First-principles data

Cl8CuMn2Rb [P-3] by r²SCAN+U+rVV10 => number of 3p electrons per chlorine atom in filled states 5.6, chlorine 3p band centre (filled states only, valence band top at zero) -2.22 eV
CeCs2La2Se6 [C2/m] by r²SCAN+rVV10 => number of 5p electrons per cesium atom in filled states 6.0, cesium 5p band centre (filled states only, valence band top at zero) -7.70 eV, number of 5d electrons per lanthanum atom in filled states 1.7, number of 4f electrons per lanthanum atom in filled states 0.2, lanthanum 4f band centre (filled states only, valence band top at zero) -0.57 eV, number of 5d electrons per cerium atom in filled states 2.1
Ag2HgS2Se2Si [C2] by r2SCAN meta-GGA => number of 4d electrons per silver atom in filled states 9.8, silver 4d band centre (filled states only, valence band top at zero) -3.26 eV, number of 5d electrons per mercury atom in filled states 10, mercury 5d band centre (filled states only, valence band top at zero) -6.84 eV, number of 3p electrons per silicon atom in filled states 2.2, number of 4p electrons per selenium atom in filled states 4.7
Ba4PdZn [C2/c] by r2SCAN meta-GGA => number of 5p electrons per barium atom in filled states 6.0, band center ε_5p − EF of occupied Ba states -14.49 eV, number of 4d electrons per palladium atom in filled states 9.7, band center ε_4d − EF of occupied Pd states -2.91 eV, number of 3d electrons per zinc atom in filled states 10, band center ε_3d − EF of occupied Zn states -7.24 eV
F8LaNa2Sr [I-4m2] by r2SCAN meta-GGA => number of 5d electrons per lanthanum atom in filled states 0.9, band center ε_5d − EF of occupied La states -1.77 eV, number of 4f electrons per lanthanum atom in filled states 0.2, band center ε_4f − EF of occupied La states -0.92 eV, number of 2p electrons per fluorine atom in filled states 5.6, band center ε_2p − EF of occupied F states -1.03 eV
Ni2SbSnTi2 [I-42d] by r2SCAN meta-GGA => number of 5p electrons per tin atom in filled states 3.3, band center ε_5p − EF of occupied Sn states -3.64 eV, number of 5s electrons per antimony atom in filled states 1.6, band center ε_5s − EF of occupied Sb states -11.17 eV, number of 5p electrons per antimony atom in filled states 3.8, band center ε_5p − EF of occupied Sb states -4.61 eV
Rb2SrCdBi2 [Pmc21] by r²SCAN+rVV10 => number of 4p electrons per rubidium atom in filled states 6.0, rubidium 4p band centre (filled states only, valence band top at zero) -12.62 eV, number of 4d electrons per cadmium atom in filled states 10, cadmium 4d band centre (filled states only, valence band top at zero) -8.72 eV, number of 6s electrons per bismuth atom in filled states 1.8, bismuth 6s band centre (filled states only, valence band top at zero) -10.12 eV
Gd3O8Re [P21/c] by r2SCAN meta-GGA => number of 2p electrons per oxygen atom in filled states 4.8, oxygen 2p band centre (filled states only, valence band top at zero) -2.21 eV
K2Y2HfTe6 [C2/m] by r²SCAN+rVV10 => number of 5p electrons per tellurium atom in filled states 4.7, tellurium 5p band centre (filled states only, valence band top at zero) -2.04 eV
Ba3In2O9Te [P-3m1] by r2SCAN meta-GGA => number of 5s electrons per tellurium atom in filled states 0.7, tellurium 5s band centre (filled states only, valence band top at zero) -9.79 eV, number of 5p electrons per tellurium atom in filled states 1.2, tellurium 5p band centre (filled states only, valence band top at zero) -5.80 eV, number of 2p electrons per oxygen atom in filled states 5.1, oxygen 2p band centre (filled states only, valence band top at zero) -2.11 eV
Cd5(PO4)3Cl [P63/m] by r2SCAN meta-GGA => number of 3p electrons per chlorine atom in filled states 5.7, chlorine 3p band centre (filled states only, valence band top at zero) -2.04 eV
Cu5ZnO8 [F-43m] by r2SCAN meta-GGA => number of 3d electrons per copper atom in filled states 9.0, copper 3d band centre (filled states only, valence band top at zero) -3.44 eV, number of 3d electrons per zinc atom in filled states 9.9, zinc 3d band centre (filled states only, valence band top at zero) -5.08 eV, number of 2p electrons per oxygen atom in filled states 5.1, oxygen 2p band centre (filled states only, valence band top at zero) -3.65 eV
BRu2SrZn2 [P4/mmm] by r2SCAN meta-GGA => number of 4d electrons per ruthenium atom in filled states 7.7, band center ε_4d − EF of occupied Ru states -2.06 eV, number of 3d electrons per zinc atom in filled states 10, band center ε_3d − EF of occupied Zn states -6.90 eV, number of 2p electrons per boron atom in filled states 2.5, band center ε_2p − EF of occupied B states -3.07 eV
AlBi2Y5 [Pbam] by r²SCAN+rVV10 => number of 6p electrons per bismuth atom in filled states 3.8, band center ε_6p − EF of occupied Bi states -3.07 eV
Mo5Pt3 [Cmmm] by r2SCAN meta-GGA => number of 4d electrons per molybdenum atom in filled states 5.2, band center ε_4d − EF of occupied Mo states -2.73 eV, number of 5d electrons per platinum atom in filled states 8.8, band center ε_5d − EF of occupied Pt states -4.34 eV
Mo5Al [C2/m] by r2SCAN meta-GGA => number of 4d electrons per molybdenum atom in filled states 5.2, band center ε_4d − EF of occupied Mo states -2.53 eV, number of 3p electrons per aluminum atom in filled states 2.2, band center ε_3p − EF of occupied Al states -3.08 eV
BrCl6Re [C2/c] by r²SCAN+rVV10 => number of 5d electrons per rhenium atom in filled states 4.8, rhenium 5d band centre (filled states only, valence band top at zero) -3.91 eV, number of 4p electrons per bromine atom in filled states 4.9, bromine 4p band centre (filled states only, valence band top at zero) -2.30 eV, number of 3p electrons per chlorine atom in filled states 5.2, chlorine 3p band centre (filled states only, valence band top at zero) -3.06 eV
Cu2La2Rh5Sb [P4/mbm] by r2SCAN meta-GGA => number of 5d electrons per lanthanum atom in filled states 2.3, band center ε_5d − EF of occupied La states -2.80 eV, number of 4f electrons per lanthanum atom in filled states 0.3, band center ε_4f − EF of occupied La states -1.78 eV, number of 4d electrons per rhodium atom in filled states 8.4, band center ε_4d − EF of occupied Rh states -2.01 eV
AgGeS3Sc [Pnma] by r2SCAN meta-GGA => number of 4d electrons per silver atom in filled states 9.8, silver 4d band centre (filled states only, valence band top at zero) -3.69 eV, number of 3d electrons per scandium atom in filled states 1.6, number of 4s electrons per germanium atom in filled states 1.7, germanium 4s band centre (filled states only, valence band top at zero) -7.38 eV, number of 4p electrons per germanium atom in filled states 2.2
B2Pt2Y [C2/c] by r2SCAN meta-GGA => number of 4d electrons per yttrium atom in filled states 1.9, band center ε_4d − EF of occupied Y states -3.35 eV, number of 5d electrons per platinum atom in filled states 8.7, band center ε_5d − EF of occupied Pt states -4.71 eV, number of 2p electrons per boron atom in filled states 2.6, band center ε_2p − EF of occupied B states -5.01 eV
InNaO6Se2 [Pnma] by r2SCAN meta-GGA => number of 5s electrons per indium atom in filled states 0.5, indium 5s band centre (filled states only, valence band top at zero) -5.64 eV, number of 5p electrons per indium atom in filled states 0.8, indium 5p band centre (filled states only, valence band top at zero) -4.09 eV, number of 4p electrons per selenium atom in filled states 2.1, selenium 4p band centre (filled states only, valence band top at zero) -4.66 eV
Cs2RbBiF6 [Fm-3m] by r2SCAN meta-GGA => number of 5p electrons per cesium atom in filled states 6.0, cesium 5p band centre (filled states only, valence band top at zero) -7.02 eV, number of 4p electrons per rubidium atom in filled states 6.0, rubidium 4p band centre (filled states only, valence band top at zero) -8.27 eV, number of 6s electrons per bismuth atom in filled states 1.8, bismuth 6s band centre (filled states only, valence band top at zero) -7.13 eV
NbTaW [Cmcm] by r2SCAN meta-GGA => number of 5d electrons per tantalum atom in filled states 4.0, band center ε_5d − EF of occupied Ta states -1.89 eV, number of 4d electrons per niobium atom in filled states 4.3, band center ε_4d − EF of occupied Nb states -1.93 eV, number of 5d electrons per tungsten atom in filled states 5.0, band center ε_5d − EF of occupied W states -1.99 eV
Cu2Pd8Sb [C2/m] by r2SCAN meta-GGA => number of 5p electrons per antimony atom in filled states 3.0, band center ε_5p − EF of occupied Sb states -4.88 eV